DFT results

SevenNet-l3i5 (machine-learned potential) gives W4Ni (space group I4/m) a volume per atom of 15.5 Å³/atom.
r2SCAN gives CaOF (space group C2/m) ((001) in-plane biaxial strain of +1.2%) (remark: doubtful) a direction-averaged hole mass mh (harmonic mean) of 7.515 mₑ.
PBEsol gives ZnCo₄Fe (space group C2/m) a mean bond length between the Zn site and its 14 nearest neighbours of 2.641 angstrom.
r2SCAN predicts that In₂AlN₂P (space group Imm2) has an electron effective mass of 0.09 mₑ.